DFT results

formula & space group & theory & remark & hole mass (harmonic mean over directions) [m_e] \\
\hline
K3Ag5F8 & Amm2 & GGA-PBEsol & - & 2.308 \\
NaZn2InS4 & Cm, #8 & GGA-PBEsol & doubtful & 1.128 \\